- orthorhombic Al3InP2As2 in #25: SCAN calculated smallest valence-to-conduction band gap at the same k-point 1.649 eV
- trigonal Ga5AlP6 in #156: DD-r2SCANH calculated smallest valence-to-conduction band gap at the same k-point 2.418 eV
- Ga2AlP2Bi in I-4m2, on the lattice of Ga2AlP2Sb: r2SCAN calculated smallest valence-to-conduction band gap at the same k-point 0.300 eV
- CdCN2 in R-3m, -1.5% uniaxial strain along [11-20]: PBEsol calculated smallest valence-to-conduction band gap at the same k-point 2.389 eV
- orthorhombic CdBe2S2Se in #44, ε_[100] = +0.8%, uniaxial: HSE06 calculated smallest valence-to-conduction band gap at the same k-point 2.735 eV
- monoclinic MgY2F8 in #12, under uniaxial strain of +3% in the [010] direction, other dimensions fixed: r2SCAN+D3(BJ)-ATM calculated smallest valence-to-conduction band gap at the same k-point 8.134 eV
- monoclinic Ag3TiF7 in #8, using the Ag3HfF7 cell parameters: LC-ωPBE calculated smallest valence-to-conduction band gap at the same k-point 9.836 eV
- rhombohedral In3Ga5P2As6 in #160: HSE06 calculated smallest valence-to-conduction band gap at the same k-point 0.652 eV, directional harmonic mean hole mass ⟨1/m_h*⟩⁻¹ 0.161 m_e
- tetragonal KRbH2F4 in #97, under 8 GPa pressure: HSE06 calculated smallest valence-to-conduction band gap at the same k-point 9.857 eV
- LiHgCl3 in C2/m: mTASK calculated smallest valence-to-conduction band gap at the same k-point 3.838 eV
- rhombohedral Li4SrAs2 in #166: PBEsol calculated smallest valence-to-conduction band gap at the same k-point 1.446 eV
- GaAl5Sb6 in P-4m2: HSE06 calculated smallest valence-to-conduction band gap at the same k-point 1.610 eV